formula  space group  case  theory  remark  result
a-In-Ga-O (cation ratio In:Ga = 1:5)  -  O atom (bonded to 3 Ga; 2.77 Å from the defect) at an O vacancy holding one H (charge -1; as H on metal; the missing O was bonded to 3 Ga; nearest metals Ga at 1.7 Å, Ga at 1.8 Å, Ga at 2.2 Å, In at 3.2 Å and Ga at 3.4 Å)  LAK on r2SCAN geometries  such values missed their lab check; a learned potential made the glass; metals trap two of the electrons, and in HSE06 such forms are almost never as stable as charge +1  electric quadrupole coupling constant C_Q of the O-17 nucleus 6.46 MHz
Mg/Zr co-substituted wurtzite AlN with cation-site fractions of 16.7% Mg and 16.7% Zr  -  +1% biaxially strained (0001) film, disorder represented by a single Al32Mg8Zr8N48 SQS, concerted polarization flip through the flat-layered hexagonal structure  r2SCAN  the same calculation in r2SCAN+rVV10 missed its lab check; real films switch at far lower fields  intrinsic E_c from the steepest slope of the path (forward) 20.6 MV/cm; backward-switching intrinsic E_c, from the steepest gradient of the energy–polarization path 20.0 MV/cm
bare tetragonal SrTiO3(001), SrO-ended  -  ordered monolayer of the carboxylic acid C19H38O2 (R-COOH → RCOO* + H*, R = octadecyl, H* on a surface anion), 3.3 molecules/nm², 1 per cell  r2SCAN+rVV10 on rev-vdW-DF2 geometries  this kind of calculation missed its lab check; such changes were mostly too negative  change in work function after coating, taken as the vacuum-level step with band bending neglected 1.64 eV
reactant complex of the gas-phase oxygen transfer Ir(hfac)(CO) + N2O → IrO(hfac)(CO) + N2  -  singlet; hfac: hexafluoroacetylacetonate  ωB97X-D3(BJ)  -  S − S(separated reactants) at 298 K and 1 bar -157.6 J/(mol K); additional inter-reactant Ir–N bond distance 1.97 Å; Ir-N Mayer bond order (extra bond between the reactants) 0.66; Hirshfeld charge of the first reactant fragment -0.13 e
monoclinic hafnium(IV) oxide  No. 14  C–Ti defect pair (C_O–Ti_Hf), charge +1, spin 1/2, on the O site with 3 Hf at a mean 2.08 Å, about C1 symmetry, nucleus: Ti with 1 C at 1.96 Å and 6 O at 1.99 to 2.23 Å, part of the defect, 1.96 Å from the atom with the most spin  PBEsol on HSE06 geometries  transition-metal guests' couplings missed their lab check; this charge is never the stable one; the orbital term is left out, and may be large  ⁴⁷Ti anisotropic hyperfine coupling b (A∥ = a + 2b) 3.05 MHz
amorphous In-Ga-Zn-O (In:Ga:Zn = 2:1:2)  -  O atom (bonded to 1 In and 3 Zn; 3.83 Å from the defect) at an O vacancy (charge +2; the missing O was bonded to 2 In, 1 Ga and 1 Zn; nearest metals Zn at 2.0 Å, Ga at 2.5 Å, In at 2.6 Å, In at 2.7 Å and Ga at 2.8 Å)  HSE06 on r2SCAN geometries  such values missed their lab check; a learned potential made the glass  electric quadrupole coupling constant C_Q of the O-17 nucleus 1.71 MHz
gaseous GaMe3(thf)  -  name: trimethyl(tetrahydrofuran)gallium  r2SCAN-D4//ωB97X-D3(BJ)  not checked against measurements; the ion is at best metastable; a dipole-bound anion wouldn't show in this basis  EA_ad (anion is a loosely bound fragment complex) -0.41 eV
gaseous Nb(iPr)Cl4  -  name: tetrachloro(isopropyl)niobium  ωB97X-D3(BJ)  -  widest angle at niobium between two Nb–Cl bonds 172 deg
Ru  P63/mmc  cleavage through a sheet of Co on Ru sites in the (0001) plane, 7.9 Co per nm² or 1 per 2 primitive cells of the plane, neutral cell, cut between atomic planes 2.13 Å apart  r2SCAN  not checked against measurements  change in rigid work of separation per Co atom relative to the pure crystal -0.43 eV; peak tensile stress in unrelaxed cleavage 36.3 GPa; relative shift of the maximum traction from the pure-crystal value -8.5 %
La/H co-doped Hf0.5Zr0.5O2 (antipolar o-phase, Pbca, 6.25% La on cation sites, 3.12% H on anion sites)  -  relaxed lattice parameters and positions (zero stress), one Hf15Zr15La2O62H2 SQS, no configurational averaging  LDA  not checked against measurements  energy difference from the polar Pca2_1 phase, E − E(Pca2_1) -9.1 meV per formula unit
iridium(IV) oxide  No. 136  diffusion of interstitial Mg  PBEsol on r2SCAN geometries  not checked against measurements; a structure wasn't relaxed in its final electronic state  solution energy at the highest saddle point, relative to bulk Mg -0.13 eV
amorphous In-Ga-Zn oxide (In:Ga:Zn = 1:3:6)  -  O atom (bonded to 1 Ga and 2 Zn; 3.57 Å from the defect) at an O vacancy holding two H (charge +2; as one H on metal and a hydroxyl; the missing O was bonded to 2 Ga and 1 Zn; nearest metals Ga at 1.8 Å, Ga at 1.9 Å, Zn at 2.6 Å, Zn at 3.2 Å and Ga at 3.4 Å)  r2SCAN  such values missed their lab check; a learned potential made the glass  electric quadrupole coupling constant C_Q of the O-17 nucleus 4.43 MHz; asymmetry parameter of the nuclear quadrupole interaction 0.20
zirconium at the coincidence-lattice interface of iridium (111) with the (0001) face of β-phase Si3N4  -  solute at the most stable interstitial site, one per 1.60 nm², 25:3 coincidence cell, 30° rotation, Si3N4 strained by 3.2% and 3.2%  r2SCAN  not checked against measurements; an idealized interface, with no sites tried inside the Si3N4  solute segregation energy, referenced to a substitutional site in bulk Ir (negative values favour segregation) -2.01 eV
hydroxylated (1-102)-oriented α-Al2O3 slab with 4.1 singly coordinated and 4.1 bridging OH groups per nm²  -  surface Al atom (bonded to 5 O, and to C of the adsorbate; 1.6 Å below the adsorbate-free surface's top heavy atom) beside reacted AlMe3 (split into C2H6Al (on Al and O) and CH3 (on Al)), surface coverage 0.82 nm⁻²  HSE06 ΔSCF on r2SCAN+rVV10 geometries  its lab check passed, but had no case like this; other products may be lower  Al 2p3/2 relative binding energy (substrate line set to zero) 0.35 eV
clean AlN(0001) slab with Al adatoms in 2×2 periodicity  -  neutral Y atom on Al's site, periodic cell with a 1.00 nm² cross section  HSE06-D3(BJ)//r2SCAN+rVV10  includes a rearrangement of the surface; its k-points omit Γ, so the gap may be too wide  calculated gap of the thin slab with its surface states (with Y in the fifth atomic layer) 1.80 eV; highest occupied level of the slab (with Y in the fifth atomic layer, relative to vacuum) -4.57 eV; lowest unoccupied level of the slab (with Y in the fifth atomic layer, relative to vacuum) -2.77 eV
step CH2NH2* → CH2* + NH2* on the (001) surface of η2-CuAl (b < c < a) with Al/Cu termination  -  -  r2SCAN+rVV10//rev-vdW-DF2  the same calculation in rev-vdW-DF2 missed its lab check  activation energy from the adsorbed reactant 1.65 eV
bond scission of adsorbed NH2NH that gives NHNH* and H* on rhodium (100)  -  -  RPBE//rev-vdW-DF2  -  activation energy from the adsorbed reactant 0.73 eV
unfunctionalized AlN(10-10)  -  ordered monolayer of the alcohol C4H10O (R-OH → RO* + H*, R = butyl, H* on a surface anion), 3.24 molecules/nm², 1 per cell  rev-vdW-DF2  -  number of gauche defects in the tails 0 per cell; ⟨N_bonds⟩ (molecule–surface) 1 per molecule; adsorbate–surface O–Al bond length 1.75 Å
fourth transition state in the aqueous cleavage of the Si-O bond of SiF3-OAl(OH)2(H2O) (a cluster model of a silicate of Al) by F⁻  -  3 further explicit waters, etchant at 1 mol/L, associative path; at this point: H transfer  ωB97M-V/SMD//B3LYP-D4  -  Wiberg bond order (WBO) of the silicon–oxygen bond to the leaving group 0.43; net atomic charge of the silicon centre from intrinsic atomic orbitals 1.99 e; IAO partial charge of the leaving oxygen atom -0.86 e
(111)-oriented β-PbF2 surface  -  reaction Pb* + PMe3(g) → Pb(PMe3)* at a top Pb atom (originally bonded to 7 F), lateral cell area of 1.35 nm²  ωB97M-V//r2SCAN+rVV10  not checked against measurements  ΔE of ligand uptake -0.62 eV
V-doped Ge (Fd-3m, 6.8×10²⁰ cm⁻³, 1.56 at.% substitutional V)  -  periodic charge-neutral doping, pristine r2SCAN lattice constants, SOC not included, using the L-valley conduction band edge  r2SCAN  not checked against measurements  Fermi-surface band velocity as a fraction of the undoped band's, corrected for folding by the dopant superlattice 0.79; spectral weight of the unfolded band at the Fermi surface 81 %; site-projected band weight on V (Fermi surface) 12 %; projection of the pristine host band onto the atom the dopant replaces, at the Fermi surface 1.6 %
SiGe (F-43m) at 6.25% V occupancy of the Si site (1.5×10²¹ V atoms per cm³)  -  ordered-alloy model without spin-orbit coupling, periodic arrangement of neutral dopant atoms, undoped bulk r2SCAN cell dimensions  HSE06 on r2SCAN geometries  not checked against measurements; its carriers are neither clearly free nor bound  majority-spin energy shift due to doping of the lowest-lying state of the split conduction band bottom 0.021 eV; percentage spectral weight in the lowest-lying majority-spin level of the split conduction band bottom 66 %; majority-spin energy shift due to doping of the second-lowest-lying level of the split conduction band bottom 0.583 eV; majority-spin spectral weight of the second-lowest split conduction-band-edge level 24 %
α-cristobalite SiO2(101) surface with 4.9 NH2/nm²  -  band of the Si-N stretch of NH2 bonded to Hf and Si (2 modes per cell) at the reacting site after the step N-H* + HfCl4 → N-HfCl3* + HCl, lateral cell size 1.6 nm²  rev-vdW-DF2  not checked against measurements; one of several forms of this termination; the product may have lower forms  out-of-plane IR intensity per cell 45 km/mol
wurtzite ZnO with Sc on 12.5% of the cation sites and compensating vacancies on 6.25% of the cation sites  -  stress-free, one quasi-random Zn39Sc6O48 cell, uniform polarization reversal through the layered hexagonal structure  LDA  the same calculation in r2SCAN+rVV10 missed its lab check; real films switch at far lower fields  intrinsic E_c from the steepest slope of the path (forward) 9.7 MV/cm; backward-switching intrinsic E_c, from the steepest gradient of the energy–polarization path 6.1 MV/cm